Calculated properties

Compound, Symmetry, Case, Method, Result
TaNbCo6, P-6m2, +1.2% uniaxial strain along [1-100], DFT-PBEsol, volume per atom 11.6 A^3/atom
Mg3ZnO4, P3m1, -, GW (G0W0@PBEsol), calculated energy gap 3.92 eV